Computed values

crystal	symmetry	case	theory	remark	result
a single Co adatom on Rh(111)	-	-	r2SCAN+rVV10	this method missed its lab check on barriers; the slab's magnetism may be an artefact	hopping diffusion barrier in the easiest direction 0.128 eV
an O vacancy near the interface of amorphous SiO2 on amorphous InGaZnO4	-	2.2 Å into the amorphous InGaZnO4 from interface 2, total charge +2, reaction: H in the O vacancy + H on a nearby anion → the vacancy + H2	HISS + transition-state theory with a kT/h prefactor	one path at one site in one model; the reactants have a lower arrangement; not checked against measurements	log10 of the zero-point-corrected forward rate per second (at 125 °C) -1.4; log10 of the zero-point-corrected forward rate per second (at 400 °C) 4.7
InP	F-43m	P-site Se at the (111) ISF, charge state +1	r2SCAN (VASP)	not checked against measurements; uncertain by about 0.005 eV from the potential step across the fault	segregation energy (on the site nearest the fault plane, negative if bound, from the side of the polar fault on which the guest's energy is lower) 0.008 eV; segregation energy (on the lowest site near the fault, negative if bound, from the side of the polar fault on which the guest's energy is lower) -0.007 eV
CH2CHCCH2O* + O* → CHCHCCH2O* + OH* step on the (10-11) surface of Ru	-	-	optB88-vdW//rev-vdW-DF2	the same calculation in rev-vdW-DF2 missed its lab check	activation barrier from the separately adsorbed reactants 1.27 eV
clean Mo(110) surface	-	reaction [C2H5O]* + Ru(EtCp)2 → EtCp* + [C2H5O]Ru(EtCp) (Ru(EtCp)2 = bis(ethylcyclopentadienyl)ruthenium) at a full inhibitor layer of ethanol (bound by EtOH → C2H5O* + ½ H2; 5.9 per nm²), cell footprint 1.54 nm², gas pressure set to 10 Pa	transition-state theory on rev-vdW-DF2//r2SCAN+rVV10	not checked against measurements; a structure isn't fully relaxed; an inhibitor lifts off the surface, over an unknown barrier; from a constrained structure, not a true saddle; the final products' energy is unknown; with estimated vibrations	log10 of the net rate per site in s⁻¹, ignoring competing reactions (150 °C) -59.4; log10 of the net rate per site in s⁻¹, ignoring competing reactions (250 °C) -48.3; log10 of the net rate per site in s⁻¹, ignoring competing reactions (350 °C) -40.8
amorphous InGaZnO4	-	O atom (of a hydroxyl; neighbours Ga at 1.87 Å (which has 4 O), In at 2.27 Å (5 O); H at 0.993 Å; 0.99 Å from the defect) at an O vacancy holding two H (charge +2; as one H on metal and a hydroxyl; the missing O was bonded to 3 In and 1 Ga; nearest metals In at 2.1 Å, In at 2.2 Å, Ga at 2.3 Å, In at 2.4 Å and Ga at 3.4 Å)	DFT (r2SCAN)	not checked against measurements; a learned potential made the glass; without the cell's charged background, about 0.2 eV higher per unit of positive charge; with the core hole its sign may differ	initial-state O 1s binding-energy shift (relative to its element's mean in the defect-free film) 0.81 eV; initial-state O 1s binding-energy shift (relative to the same atom without the defect) 1.14 eV
polar orthorhombic (Pca21) HfO2 with Si on 9.38% of the cation sites	-	stress-free, Hf29Si3O64 SQS supercell, one configuration	r2SCAN+rVV10	not checked against measurements; the polar phase is strongly distorted; the cell is held, and may deform if free	mean optical permittivity 4.59
diamond cubic Si	Fd-3m	Mo substitutional (MoSi), neutral defect with 2 unpaired electrons, concentration 1 × 10²⁰ cm⁻³	HSE06 (partly with r2SCAN force constants) + T-matrix and Boltzmann transport	the same calculation in r2SCAN missed its lab check; leaves out scattering by the defect's spin or reorientation; from a small supercell, whose images affect the defect strongly	lattice thermal conductivity at 200 K 105 W/(m K); lattice thermal conductivity at 400 K 59.3 W/(m K); lattice thermal conductivity at 600 K 42.6 W/(m K)
polar o-phase (Pca21) Hf0.5Zr0.5O2 (111) film with 5 layers of metal ions and vacuum on both sides	-	[001] polar axis, Hf and Zr on alternating atomic planes, adsorption of 3 H2O per face plus transfer of 1 H⁺ from the positive to the negative face in each 45 Å² cell	r2SCAN+rVV10	not checked against measurements	effective coordination number in cation layer 1 (counted from the polarization's positive face) 6.5; effective coordination number in cation layer 2 (counted from the polarization's positive face) 6.7; effective coordination number in cation layer 3 (counted from the polarization's positive face) 6.8; effective coordination number in cation layer 4 (counted from the polarization's positive face) 6.8; effective coordination number in cation layer 5 (counted from the polarization's positive face) 6.6
β-Si3N4	P63/m	C on N's site next to C on Si's site, charge 0, spin 1/2, on the N site with 3 Si at a mean 1.73 Å, about Cs symmetry, nucleus: Si with 4 N at 1.72 to 1.77 Å, 4.03 Å from the atom with the most spin, mean of 2 alike	r2SCAN on HSE06 geometries	-	net spin on the atom (in its Voronoi cell) 0.003 electrons
quartz (SiO2)	P3221	As-H pair (As_Si–H_i), charge -1, spin 1/2, about C1 symmetry, nucleus: H with 1 O at 0.97 Å, part of the defect, 2.55 Å from the atom with the most spin	DD-PBE0 on HSE06 geometries	this charge is never the stable one	isotropic ¹H hyperfine coupling a -0.04 MHz; axial ¹H hyperfine coupling b (A∥ = a + 2b) 4.03 MHz; net spin on the atom (in its Voronoi cell) 0.016 electrons
Fe-doped polar orthorhombic HfO2 (Pca2₁) with Fe on 18.8% of cation sites and charge-compensating vacancies on 4.69% of O sites	-	stress-free, single Hf26Fe6O61 special quasirandom structure, collective polarization reversal through the Pbcm intermediate with oxygen crossing the cation planes	DFT (r2SCAN)	not checked against measurements; an electronic state is unsure	switching barrier 177.3 meV per formula unit; energy of the reversed state relative to the start, with the dopants left in place 12.0 meV per formula unit; spontaneous polarization (half the charge switched along c) 75.9 μC/cm²
AlAs	F-43m	(111) intrinsic stacking fault, ε_∥ = +2% (biaxial, in-plane, tension positive)	LDA on r2SCAN geometries	-	step in an electron's potential energy across the fault (going towards the cation face) 0.062 eV
O-site vacancy at the (100)-plane 180° domain wall in Pca2₁ orthorhombic Hf0.5Zr0.5O2	-	cation layers stacked alternately along c, same tetragonal pattern and aligned polar layers across the wall, defect (q = 0) at nonpolar parent site (0.25, 0.75, 0.25), O site of coordination number 3, one defect for every 51 Å² of wall	r2SCAN+rVV10	not checked against measurements; the wall slides freely from some places; the fixed cell favours places midway through a step	binding energy to the wall (positive if they attract) 0.135 eV
clean Si(001)-2×1	-	reaction SiHCl3(g) → SiCl3* + H* (dissociative adsorption) at neighbouring atoms of two dimers in one row (bare Ge and bare Ge), 2.36 nm² cell	transition-state theory on RPBE//r2SCAN+rVV10	r2SCAN+rVV10 missed its lab check on barriers; a state with two lone dangling bonds may have a lower, spin-polarized form	log10 of the rate of crossing the barrier in s⁻¹ (from the gas at 1 Torr, per free site, 400 °C) -4.9; log10 of the rate of crossing the barrier in s⁻¹ (from the gas at 1 Torr, per free site, 600 °C) -3.5; log10 of the rate of crossing the barrier in s⁻¹ (from the gas at 1 Torr, per free site, 800 °C) -2.5; log10 of the rate of crossing the barrier in s⁻¹ (from the gas at 1 Torr, per free site, 1000 °C) -1.8
reaction Co(EtCp)* → Co(cyclo[C(CHCH3)CHCHCHCH])* + H* on Al/Co-terminated CoAl(110)	-	-	rev-vdW-DF2	this method puts whole depositions too far uphill; the program warned about an electronic state	reaction energy (each species adsorbed separately) -0.25 eV
Pt_5/ZnO(10-10) (wurtzite, bare surface)	-	most stable isomer not lying flat on the surface	r2SCAN+rVV10	-	shortest Pt-Pt distance within the cluster 2.48 Å; shortest distance to a surface O atom 2.06 Å; net Bader charge on the cluster -0.09 e; net Hirshfeld spin moment on the cluster 0.1 μB; adhesion energy against the free cluster frozen in this shape (positive if bound) 7.38 eV
the gas-phase dissociation SnCl3(O2CH)⁺ (rearranged) → SnCl3 + O2CH⁺ (rearranged)	-	-	ωB97M-V//ωB97X-D3(BJ)	not checked against measurements	dissociation energy at 0 K 0.57 eV
amorphous In-Ga-Zn-O (In:Ga:Zn = 4:1:1)	-	O atom (bonded to 3 In and 1 Zn; 3.77 Å from the defect) at interstitial H (charge -1; as a hydroxyl; nearest metals In at 2.3 Å, Zn at 2.4 Å, In at 2.5 Å, Zn at 2.5 Å and In at 2.7 Å)	LAK on r2SCAN geometries	such values missed their lab check; a learned potential made the glass; it may ionize in a larger cell; metals trap two of the electrons, and in HSE06 such forms are almost never as stable as charge +1	quadrupole coupling C_Q of ¹⁷O 1.40 MHz
amorphous In-Ga-Zn-O (In:Ga:Zn = 1:1:2)	-	O atom (bonded to 1 In and 3 Zn; 2.19 Å from the defect) at an O vacancy (charge 0; the missing O was bonded to 2 In and 2 Zn; nearest metals Zn at 1.7 Å, In at 2.2 Å, In at 2.6 Å, Zn at 3.0 Å and Ga at 3.1 Å)	DFT (r2SCAN)	such values missed their lab check; a learned potential made the glass; the sign means little, as η is near 1	quadrupole coupling C_Q of ¹⁷O -3.04 MHz; field-gradient asymmetry η 0.99
MFM capacitor of tetragonal (P4mm) PbTiO3 (001) with its Ru-terminated RuAl(001) top and bottom electrodes shorted	-	17 cation-containing layers, PbO facing the electrodes, RuAl of CsCl type strained into registry with the film, atomically abrupt, monodomain	PBEsol on r2SCAN+rVV10 geometries	not checked against measurements; the electrode is strained by up to 8.0%	out-of-plane electric field in the film (negative if it opposes the polarization) 0.4 MV/cm
Ga2O3 in the amorphous state	-	Ga atom (bonded to 5 O at 1.88 to 2.00 Å), defect-free, melt-quenched sample 4	HSE06 on r2SCAN geometries	such values missed their lab check; a learned potential made the glass	quadrupole coupling C_Q of ⁷¹Ga 17.6 MHz
amorphous In-Ga-Zn-O (In:Ga:Zn = 2:1:2)	-	O atom (neighbours In at 2.11 Å (which has 6 O), In at 2.11 Å (6 O), In at 2.14 Å (5 O); 3.44 Å from the defect) at interstitial H (charge -1; as H on metal; nearest metals In at 1.9 Å, In at 2.0 Å, Zn at 3.1 Å, Zn at 3.2 Å and In at 3.3 Å)	HSE06 ΔSCF on r2SCAN geometries	not checked against measurements; a learned potential made the glass; the structure isn't a minimum in HSE06; usually not the lowest form at this charge; without the cell's charged background, about 0.2 eV higher per unit of positive charge	core-level O 1s binding-energy shift (relative to its element's mean in the defect-free film) -0.67 eV
the gas-phase dissociation ZrCl4(NH3) → ZrCl4 + NH3	-	-	ωB97M-V//ωB97X-D3(BJ)	not checked against measurements	bond dissociation energy at 0 K 0.95 eV
AlCl2I* → AlCl2* + I* on Al/Sc-terminated Al3Sc(111)	-	-	RPBE//rev-vdW-DF2	this method puts whole depositions too far uphill	reaction energy (each species adsorbed separately) -0.18 eV
OH-terminated amorphous HfO2 (6.7 OH nm⁻²)	-	reaction O-H* + HfCp2Cl2 → O-Hf(C5H5)Cl2* + CpH (HfCp2Cl2 = dichlorobis(cyclopentadienyl)hafnium) at a full inhibitor layer of acetic acid (bound by AcOH + OH* → C2H3O2* + H2O; 6.7 per nm²), less one molecule per cell,, cell footprint 1.19 nm², gas pressure set to 10 Pa	transition-state theory on optB88-vdW//r2SCAN+rVV10	not checked against measurements; a surface atom is drawn up, over an unknown barrier; one patch of a glass that a learned potential made; with estimated vibrations	log10 of the rate constant of desorption of the gaseous product in s⁻¹ (250 °C) 13.0
gas-phase reaction HfCp2Cl2 + HOSiH2OSiH2OH → Hf(OSiH2OSiH2OH)CpCl2 + CpH	-	path: direct proton transfer from the second OH; second reactant: a molecular model of a pair of neighbouring silanols; surface modeled: silica	PBE0-D3(BJ)//ωB97X-D3(BJ)	not checked against measurements; part of the path wasn't followed, so the barrier may be higher; a far lower saddle may exist	transition-state enthalpy at 298 K (relative to the separated reactants, singlet path, step 1 of 2) 23.9 kJ/mol
Ni-doped polar orthorhombic Hf0.5Zr0.5O2 (Pca2₁) with Ni on 6.25% of cation sites and charge-compensating vacancies on 3.12% of O sites	-	zero stress, single Hf15Zr15Ni2O62 SQS cell, homogeneous polarization switching with polar and spacer layers interchanged	r2SCAN+rVV10	this method missed its lab check; real films switch at far lower fields	intrinsic coercive field from the path's steepest slope (forward) 9.8 MV/cm; intrinsic coercive field from the path's steepest slope (backward) 6.5 MV/cm
hydroxylated m-ZrO2(-111) with 4.5 bridging OH/nm²	-	reaction O-[C4H12NSi]* + MoO2Cl2 → O-MoOCl2(O[C4H12NSi])* at a full inhibitor layer of bis(dimethylamino)dimethylsilane (bound by SiMe2(NMe2)2 + H* → SiC4H12N* + C2H7N; 2.3 per nm²), less one molecule per cell,, cell footprint 1.33 nm², gas pressure set to 10 Pa	transition-state theory on rev-vdW-DF2//r2SCAN+rVV10	not checked against measurements; other bonds change too; the product can fall back, so it assumes a further step that takes 1 s; with estimated vibrations	log10 of the net rate per site in s⁻¹, ignoring competing reactions (250 °C) -17.7; log10 of the net rate per site in s⁻¹, ignoring competing reactions (400 °C) -13.7; log10 of the net rate per site in s⁻¹, ignoring competing reactions (550 °C) -11.9
gas-phase reaction PtCl2(CO)2 → PtCl(CO)2 + Cl	-	-	a collision-limit estimate on ωB97M-V//PBE0-D3(BJ) with Lindemann falloff	not checked against measurements	log10 of an upper bound on the rate constant in s⁻¹ (300 °C, in 100 Pa of N2) -11.7
amorphous Ga-Zn-O with Ga:Zn = 2:1	-	Ga atom (with a share of the trapped electrons; neighbours O at 1.87, 1.89 and 1.97 Å; nearest metal Ga at 2.38 Å; 3.97 Å from the defect) at interstitial H (charge -1; as a hydroxyl; nearest metals Ga at 2.4 Å, Ga at 2.4 Å, Ga at 2.5 Å, Ga at 2.5 Å and Ga at 2.6 Å)	HSE06 ΔSCF on r2SCAN geometries	not checked against measurements; a learned potential made the glass; metals trap two of the electrons, and in HSE06 such forms are almost never as stable as charge +1; without the cell's charged background, about 0.2 eV higher per unit of positive charge	core-level Ga 2p binding-energy shift (relative to its element's mean in the defect-free film) -0.46 eV
bare (100) face of TiN vs. amorphous SiO2 with 4.1 OH per nm²	-	initial uptake of tricarbonyl(trimethylenemethane)ruthenium after the inhibitor pivalic acid (100 Pa; a full layer wherever it stays), at 10 Pa precursor	transition-state theory on r2SCAN+rVV10 (no better than guessing on published processes)	this method missed its lab check on sticking probabilities; first steps on ideal surfaces, not a film's selectivity; one patch of a glass that a learned potential made; the reference surface relaxed to a lower form; the slab has a lower form; this approach missed its lab check on selectivity; uptake on SiO2 may be too high; uptake on TiN(100) may be too low	log10 of the uptake rate on TiN(100) over that on SiO2 (150 °C) -46.8; log10 of the uptake rate on TiN(100) over that on SiO2 (250 °C) -38.0